DFT results

Y2Pt3PdGa2 (space group P3m1) by DFT-HSE06 (remark: doubtful: it includes the strain energy of another functional's geometry) -> ΔEf -1.2 eV/atom
pyrite-type PdSe₂ by DFT-HSE06 -> ΔEf -0.3 eV/atom
Cd₂Mg₂Te₃S (space group Cm, No. 8) by DFT-PBEsol -> ΔEf -0.7 eV/atom
HfK₂F₄Cl₂ (space group C2/m, No. 12) by DFT-r2SCAN -> ΔEf -3.2 eV/atom
RhMgKH₆ (space group F4̄3m, No. 216) by r²SCAN+SOC -> ΔEf -0.3 eV/atom
ZnSn₂MgSe₄ (space group P4̄2m, No. 111) by DFT-HSE06 -> ΔEf -0.6 eV/atom
SnZn₄SiO₈ (space group I4̄, No. 82) by AM05 -> ΔEf -1.6 eV/atom
Sr2Mg4Bi3Sb (space group Amm2) by r²SCAN+rVV10 (remark: doubtful: it includes the strain energy of another functional's geometry) -> ΔEf -0.7 eV/atom
TaCdN₂ (space group P4/mmm, No. 123) by DFT-PBEsol -> ΔEf -0.1 eV/atom
ScBi₃S₃Te₃ (space group Pm, No. 6) by DFT (LDA) (remark: doubtful: it includes the strain energy of another functional's geometry) -> ΔEf -0.7 eV/atom
AgAs₃ (space group R3̄m, No. 166) by DFT-HSE06 -> ΔEf 0.2 eV/atom
KLiSTe₄ (space group I4̄, No. 82) by DFT-r2SCAN -> ΔEf -0.2 eV/atom
Au₂BeSiTe₄ (space group I4̄, No. 82) by LAK -> ΔEf -0.1 eV/atom
Zn3S2Se (space group Imm2) by DFT-HSE06 -> ΔEf -0.9 eV/atom
Rb2MgGeO4 (space group I-4) by DFT-r2SCAN -> ΔEf -2.2 eV/atom
GaNbO4 (space group F-43m) by MS-B86bl -> ΔEf -2.3 eV/atom